formula  space group  case  method  remark  result
Au (gold)  Fm-3m  Y solute  RPBE on r²SCAN geometries  the same calculation in r2SCAN missed its lab check on differences between solutes  equilibrium E_a for diffusion via vacancies, from the ground-state site 0.84 eV
MgZn3Se4  P-43m  Ir on Mg's site, an ordered alloy  HSE  -  closest iridium–selenium distance, charge state -1 2.44 angstrom; magnitude of the Ir displacement from its lattice site for defect charge -1 0.33 angstrom
the reaction Ru(Me-amd)2(CO)2* → Ru(CH3NC(CH3)NCH2)(Me-amd)(CO)2* + H* on Ru(10-15) precovered with 5.9 Si per nm²  -  1.69 nm² cell, Me-amd: N,N'-dimethylacetamidinate  RPBE//rev-vdW-DF2  an adsorbed state may be short-lived; the reactant is unbound in this method, so this means little  E_TS − E_IS, with the adsorbed reactant as initial state 0.78 eV
MgZnO₂ (Pmc21) with Hf replacing 12.5% of the Mg atoms, i.e. 2.6×10²¹ Hf atoms per cm³  -  ordered alloy, periodic neutral dopants, undoped r2SCAN lattice parameters, site sym. m, w/o SOC  TASK on r²SCAN geometries  not checked against measurements; the host is distorted throughout the cell  calculated band centre of the second-lowest impurity band in the band gap above the VBM 3.38 eV; calculated E_min − E_VBM of the second-lowest impurity band in the gap 2.86 eV; calculated top of the second-lowest impurity-state band lying in the gap relative to the valence band maximum 3.57 eV; occupation of the second-lowest in-gap impurity band 100 %; share on Hf of the second-lowest impurity band in the gap 16 %; Hf neighbor projection of the second-lowest in-gap impurity band 17 %
hydroxylated m-HfO₂(-111) surface (OH coverage: 2.3 nm⁻² terminal, 2.3 nm⁻² bridging)  -  loss peak (mostly the bend of OH bonded to two Hf) in the infrared difference spectrum (after less before, reacting groups only, field normal to the surface, 20 cm-1 line width) of the step O-H* + ZrCl4 → O-ZrCl3* + HCl, simulation cell of 1.3 nm²  r²SCAN+rVV10  not checked against measurements; the product may have lower forms  decrease in IR intensity per cell (single-line equivalent, matched by peak height) 1.5 km/mol
α-quartz SiO2  P3221  Ag on Si's site, net spin 1 μB at charge -2 and 0 μB at charge -3, in a metastable form at charge -2  HISS  an unsure charge correction; this method missed its lab check  (2−/3−) CTL above the VBM 6.73 eV; (2−/3−) CTL below the CBM 2.24 eV
AlN(10-10), with one OH on each top Al and one H on each top N  -  In atom (bonded to 3 C, and to O of the surface) of intact adsorbed InMe3, coverage 1.08 per nm²  PBEsol ΔSCF on r²SCAN+rVV10 geometries  its lab check passed, but had no case like this; the surface is metastable, as it has a lower form; its calibration, in a metal, may not carry over  BE(In 3d5/2) relative to E_vac of the surface prior to adsorption (single-line experimental calibration) 448.53 eV
second intermediate in the aqueous cleavage of the Si-N bond of SiF2-NH in the ring SiF2NH(SiH2NH)3 (a cluster model of silicon nitride) by HF  -  3 further explicit waters, etchant at 1 mol/L, associative path; at this point: adduct  ωB97M-V/SMD//B3LYP-D4  -  Wiberg bond index (WBI) for the Si-N bond to the departing group 0.54; partial charge on the central Si from IAO population analysis 1.94 e; IAO charge on the leaving N -0.97 e
monoclinic zirconium dioxide  P2₁/c  Au(Zr) defect, net spin moment: 1 μB for charge -2, 0 μB for charge -3, metastable defect configuration for charge -3  DD-r²SCAN  such barriers missed their lab check, and real ones can be far lower  classical activation energy for electron capture at charge -2, from the CC diagram 0.12 eV; Marcus electron-capture barrier, q = -2 0.04 eV
zircon-type ZrSiO₄  -  N(O)–N(O) center, charge -1, spin 1/2, about C1 symmetry, nucleus: N with 1 Si at 1.71 Å and 2 Zr at 2.16 to 2.26 Å, part of the defect and with the most spin  r²SCAN on HSE06 geometries  this charge is never the stable one; in a test radical the isotropic part was over 25% off the all-electron value  ¹⁴N isotropic hyperfine coupling constant 43.2 MHz; ¹⁴N anisotropic hyperfine constant b (A∥ = a + 2b) 34.2 MHz
normal spinel magnesium aluminate  -  Ruᵢ defect  r²SCAN  -  ruthenium Bader net charge at a total defect charge of +5 2.16 e; ruthenium Bader net charge at a total defect charge of +3 1.43 e; ruthenium Bader net charge at a total defect charge of +2 0.94 e; ruthenium Bader net charge at a total defect charge of +1 0.47 e; ruthenium Bader net charge at a total defect charge of -1 -0.92 e; ruthenium Bader net charge at a total defect charge of -2 -1.54 e
Hf-doped wurtzite AlN with Hf on 6.25% of cation sites and charge-compensating vacancies on 2.08% of cation sites  -  (0001) film, equibiaxial strain +3%, one SQS realization (Al₄₄Hf₃N₄₈), lowest unconstrained path found for polarization switching in 48 f.u.  HSE06 on r²SCAN+rVV10 geometries  -  calculated E_g (at the transition state) 3.71 eV
bare rutile SnO2(110)  -  etch step *OH + *OH → *O + H2O(g) (H2O forming from OH and a neighbouring OH; once the site has reacted with 2 HF), 1.29 nm² cell  transition-state theory on r²SCAN+rVV10  not checked against measurements; sensitive to the slab's thickness; the initial surface may have a lower form; the products lie above the transition state  common logarithm of the barrier-crossing rate coefficient in s⁻¹ at 25 °C -24.5; common logarithm of the barrier-crossing rate coefficient in s⁻¹ at 250 °C -8.1; common logarithm of the barrier-crossing rate coefficient in s⁻¹ at 600 °C 0.6
adsorbed AlH(CH₃)Cl on the Al/Cu-terminated (001) facet of the η2 phase of CuAl (lattice parameters a > c > b)  -  -  optB88-vdW//rev-vdW-DF2  the same calculation in rev-vdW-DF2 missed its lab check on binding energies  adsorption Gibbs free energy ΔG_ads(T, p) at T = 200 °C and p = 10 Pa, harmonic approximation -0.73 eV; adsorption Gibbs free energy ΔG_ads(T, p) at T = 300 °C and p = 10 Pa, harmonic approximation -0.46 eV; adsorption Gibbs free energy ΔG_ads(T, p) at T = 400 °C and p = 10 Pa, harmonic approximation -0.20 eV
the aqueous cleavage of the Ge-N bond of GeF3-NHGe(OH)3 (a cluster model of the oxidised surface of a nitride of Ge) by HCl  -  3 further explicit waters, etchant at 1 mol/L, its parts already together, associative path  PBE0-D3(BJ)/SMD//B3LYP-D4  this method missed its lab check  free energy of the adduct INT4 relative to the isolated reactants at 25 °C -47.4 kJ/mol; G(product complex) − G(separated reactants) at 25 °C -59.4 kJ/mol
MgF₂(110) slab  -  ligand transfer F* + SiCl(CH3)3 → Cl* + SiF(CH3)3, which hands Cl to a top Mg atom (originally bonded to 5 F), cell area 1.58 nm²  r²SCAN+rVV10  -  ΔE_ZPE for the barrier measured from the adsorbed state -0.02 eV; zero-point correction to the apparent activation barrier, measured from the separated reactants -0.02 eV; zero-point vibrational energy correction to the adsorption energy before reaction 0 eV
beta-silicon nitride  P6₃/m  Al(Si)–Si(N) center, charge +1, spin 1/2, on the N site with 3 Si at a mean 1.73 Å, about C1 symmetry, nucleus: N with 2 Si at 1.68 to 1.71 Å and 1 Al at 1.79 Å, 2.67 Å from the atom with the most spin  r²SCAN on HSE06 geometries  this charge is never the stable one; in a test radical the isotropic part was over 25% off the all-electron value  ¹⁴N isotropic hyperfine coupling constant 29.2 MHz; ¹⁴N anisotropic hyperfine constant b (A∥ = a + 2b) 5.34 MHz
reaction Hf(cyclo[CCHCHCHCH])Cp(NH)Cl* → Hf(cyclo[CCHCHCHCH])(NH)Cl* + (Cp)* on Hf/N-terminated HfN(100)  -  -  harmonic transition-state theory on rev-vdW-DF2  this method missed its lab check on barriers  lg(k_fwd/s⁻¹) at 200 °C -2.1; lg(k_fwd/s⁻¹) at 300 °C 0.5; lg(k_fwd/s⁻¹) at 400 °C 2.4; log10 of the reverse reaction rate per site in s⁻¹ at unit coverages and 300 °C -3.4
the reaction CCCHO* → CHCC* + O* on Rh(100)  -  -  optB88-vdW//rev-vdW-DF2  the same calculation in rev-vdW-DF2 missed its lab check  E_TS − E_IS, with the adsorbed reactant as initial state 1.23 eV
a-In-Ga-O (cation ratio In:Ga = 3:1)  -  O atom (bonded to 4 In; 3.95 Å from the defect) at an O vacancy holding two H (charge +2; as one H on metal and a hydroxyl; the missing O was bonded to 2 In and 2 Ga; nearest metals Ga at 1.8 Å, In at 2.4 Å, Ga at 2.4 Å, In at 2.4 Å and Ga at 3.4 Å)  LAK on r²SCAN geometries  such values missed their lab check; a learned potential made the glass  ¹⁷O quadrupolar coupling constant C_Q -2.17 MHz
amorphous 2:1:2 indium-gallium-zinc oxide  -  28 In atoms, undefected host, quenched structure no. 6  r²SCAN  such values missed their lab check, which had only other elements; a learned potential made the glass  absolute indium-115 quadrupolar coupling C_Q averaged over all indium atoms 189 MHz; average absolute nuclear quadrupole coupling constant (C_Q) of ¹¹⁵In for the 4 sites with 4-fold oxygen coordination 237 MHz; average absolute nuclear quadrupole coupling constant (C_Q) of ¹¹⁵In for the 13 sites with 5-fold oxygen coordination 200 MHz; average absolute nuclear quadrupole coupling constant (C_Q) of ¹¹⁵In for the 11 sites with 6-fold oxygen coordination 160 MHz
TiAlN2  I41/amd  Ta on Ti's site, an ordered alloy  optB86b-vdW on r²SCAN geometries  not checked against measurements  Ta impurity formation energy, referenced to bulk Ta and bulk Ti 1.69 eV
a shorted capacitor of polar (Pca21) Hf0.5Zr0.5O2 (001) between W(110) electrodes  -  8 cation planes thick, ordered alloy, bcc W strained to fit the film, abrupt single-domain model, polarization counted from cubic fluorite, with 1/2 O removed and 1/2 F added for each outermost cation at its top interface, at the bottom electrode  r²SCAN+rVV10  this method missed its lab check; includes any change in the interface's bonding  electron barrier change ΔΦ_n upon polarization switching (away from the electrode minus toward it) -0.46 eV; effective screening length λ_eff -0.033 angstrom
Zn-site-doped ZnO (P63mc, [Bi]/([Bi]+[Zn]) = 6.25%, N_Bi = 2.6×10²¹ cm⁻³)  -  regularly spaced neutral dopants, constrained to the pristine r2SCAN cell, no SO coupling  r²SCAN  not checked against measurements  ε_F − ε_c for rigid undoped-host bands at matched electron concentration 1.769 eV; density of states at the Fermi energy for a rigid-band model of the pristine host with equal electron density 3.3e+21 per eV per cm³
GaAs (gallium arsenide)  -  Mo(Ga) defect, spin-polarized, total moment 2 μB at charge state +1 and 1 μB at charge state 0  DD-r²SCAN  the spin is unsure  (1+/0) CTL above the VBM 0.88 eV; (1+/0) CTL below the CBM 0.47 eV
amorphous 1:4:1 indium-gallium-zinc oxide  -  O atom (bonded to 2 Ga and 2 Zn; 3.76 Å from the defect) at interstitial H (charge +1; as a hydroxyl; nearest metals Zn at 2.5 Å, Ga at 2.5 Å, Ga at 2.6 Å, Zn at 2.6 Å and Ga at 2.7 Å)  r²SCAN  not checked against measurements; a learned potential made the glass; without the cell's charged background, about 0.2 eV higher per unit of positive charge; with the core hole its sign may differ  initial-state O 1s core-level binding energy shift relative to the O average in the defect-free film 0.59 eV; initial-state oxygen 1s core-electron binding energy minus that of the same atom without the defect 0.06 eV
aqueous cleavage of the Si-N bond of Si(OSiH3)2(NH2)-NHSiH3 (a cluster model of silicon oxynitride) by HO2⁻ (keeping its O-O bond)  -  3 additional explicit H₂O, etchant at 1 mol L⁻¹, associative reaction path  LC-ωPBE-D3(BJ)/SMD//B3LYP-D4  this method missed its lab check  Gibbs energy change ΔG for forming the prereaction complex from the separated reactants at 25 °C 18.8 kJ/mol; Gibbs free energy at 25 °C of adduct intermediate Int1 referenced to the infinitely separated reactants 2.9 kJ/mol; G(TS2) − G(separated reactants) for H transfer at 25 °C 28.1 kJ/mol; ΔG of the second intermediate vs. separated reactants (adduct, 25 °C) 28.3 kJ/mol; ΔG(separated reactants → Si-N cleavage TS3) at 25 °C 44.3 kJ/mol; G(product complex) − G(separated reactants) at 25 °C -9.2 kJ/mol
Mo (molybdenum)  Im-3m  (100) cleavage through a layer of substitutional Cu on Mo sites, 2.52 Cu atoms/nm² (1 per 4 primitive surface cells), charge-neutral supercell, cleaved between atomic layers 1.58 Å apart  PBEsol on rescaled r²SCAN geometries  the same calculation in r2SCAN missed its lab check; may be of another magnetic state  change in relaxed work of separation per Cu atom (bulk-to-surface segregation energy, negative if embrittling) -1.97 eV; relative change in relaxed cleavage energy compared with the pristine crystal -11.4 %
initially unpassivated tungsten (100) surface with fluorine adsorbed to an areal density of 2.5 atoms/nm²  -  reaction 1/2 F2(g) → F(surface), cell area 0.80 nm²  rev-vdW-DF2//r²SCAN+rVV10  r2SCAN+rVV10 missed its lab check; r2SCAN+rVV10's magnetism here may be an artefact  mean differential reaction energy over the range from zero to this coverage -4.49 eV; mean reaction energy between 1.2 nm⁻² and this coverage -4.55 eV
amorphous 3:2:1 indium-gallium-zinc oxide  -  H atom (neighbours Zn at 1.73 Å (which has 4 O), In at 1.99 Å (4 O); nearest O at 2.51 and 2.57 Å) at interstitial H (charge -1; as H on metal; nearest metals Zn at 1.7 Å, In at 2.0 Å, Ga at 3.0 Å, In at 3.3 Å and Zn at 3.4 Å)  r²SCAN  such values missed their lab check, which had only other elements; a learned potential made the glass; usually not the lowest form at this charge; includes a lasting rearrangement of the glass  C_Q(²H) 0.063 MHz; asymmetry η_Q of the quadrupole coupling tensor 0.04
InGaZnO₄ with an amorphous structure  -  H atom (neighbours Zn at 1.57 Å (which has 3 O), In at 2.25 Å (6 O); nearest O at 2.48 and 2.67 Å) at an O vacancy with one H 2.3 Å away (charge +1; as H on metal; the missing O was bonded to 1 In, 1 Ga and 2 Zn; the metals nearest to the vacant site are Ga at 2.0 Å, Zn at 2.2 Å, Zn at 2.4 Å, In at 3.0 Å and Ga at 3.1 Å)  r²SCAN  such values missed their lab check, which had only other elements; a learned potential made the glass  C_Q(²H) 0.071 MHz; asymmetry η_Q of the quadrupole coupling tensor 0.10
VN (vanadium nitride)  P-6m2  Pd diffusing by the vacancy mechanism, substituting for N, as a complex with a vacant N site  r²SCAN  this method missed its lab check; an upper bound  extrinsic diffusion activation energy (fixed vacancy concentration) 2.55 eV